Calculated properties

DFT (r2SCAN) run on W₂Ta₄Ti₃ (space group P-1) finished: Ti 3d orbital occupancy per atom = 2.9, occupied Ti 3d band center relative to the Fermi level = -1.31 eV, Ta 5d orbital occupancy per atom = 4.1, occupied Ta 5d band center relative to the Fermi level = -1.86 eV, W 5d orbital occupancy per atom = 5.1, occupied W 5d band center relative to the Fermi level = -1.95 eV
r2SCAN+rVV10 run on Cr₂TlTe₄ (space group R-3m) finished: magnitude of the Cr spin magnetic moment with spin-orbit coupling = 3.18 μB, magnitude of the Te spin magnetic moment with spin-orbit coupling = 0.17 μB
r2SCAN+rVV10 run on SnNa₂SiS₄ (space group Pmn2₁) finished: effective mass of holes in the a direction = 0.22 m₀, mh* (∥ b) = 2.1 m₀, effective mass of holes in the c direction = 17 m₀
r2SCAN+U+rVV10 run on TlBaFe2Br8 (space group P1) finished: atomic volume = 34.7 Å³/atom
DFT (r2SCAN) run on Ti₃ZrC₂S₂ (space group P3m1) finished: atomic volume = 13.2 Å³/atom
r2SCAN+rVV10 run on Ga₃Y₈Te₄Se (space group R-3m) finished: mean Bader basin volume V_Bader of Y = 17.1 Å3, mean Bader basin volume V_Bader of Ga = 35.4 Å3, mean Bader basin volume V_Bader of Te = 39.9 Å3, mean Bader basin volume V_Bader of Se = 33.0 Å3
hybrid DFT (HSE06) run on VNbPaO₆ (space group P-31c) finished: theoretical E_gap = 2.08 eV
r2SCAN+rVV10 run on spinel Sc₂ZnTe₄ finished: shear modulus = 21.8 GPa, Young's modulus E = 57.6 GPa, Poisson's coefficient ν = 0.32, density = 5.34 g/cc, incompressibility K = 53.5 GPa, A^U = 0.27
DFT (r2SCAN) run on Bi₂Pd₂HfMg (space group I-42d) finished: theoretical band-gap energy (incl. SOC) = 0.00 eV
DFT (r2SCAN) run on Co2HfSi (space group Fm-3m) finished: λ at the reflectance dip = 410 nm, reflectance at the dip minimum = 44 %
r2SCAN+U run on RbHg2FeF8 (space group P-1) finished: magnetization M = 0.00 μB per atom
DFT (r2SCAN) run on InAuAg₃ (space group Pnma) finished: mean Bader basin volume V_Bader of Ag = 17.4 Å3, mean Bader basin volume V_Bader of Au = 20.8 Å3, mean Bader basin volume V_Bader of In = 18.4 Å3
DFT (r2SCAN) run on antiperovskite AlGd₃C finished: magnetization M = 0.00 μB per atom
DFT (r2SCAN) run on Ni₃CoP₂ (space group Ibam) finished: Ni–P nearest-neighbor distance = 2.13 Å, Co–P nearest-neighbor distance = 2.20 Å
DFT (r2SCAN) run on BaNdCuO₅B (space group P4bm) finished: electron band mass = 1.00 m₀
DFT (r2SCAN) run on Bi₁₂SiO₂₀ (space group I23) finished: electron band mass = 0.82 m₀ [measured: electron mass = 14 m_e (photocarrier kinetic response)]